Computed values

crystal  space group  case  functional  remark  result
AuMn2S4  #227  Bi_{Au}, 1-in-4 replacement  HSE06  -  net spin moment of the cell 22 μB; largest spin moment on one atom 3.744 μB
V3C  Pmmn  neutral C interstitial, 32-atom cell, C-rich  GAM  doubtful: it includes the strain energy of another functional's geometry  formation energy 0.76 eV
ordered In0.5Ga0.5Bi  -  film, in (110) orientation,, thickness ≈ 13 Å, indices referred to the ordered cell  HSE03  -  work function 4.05 eV
NbLi2O3  #12  -  SevenNet-0 (machine-learned potential)  -  bulk modulus 84 GPa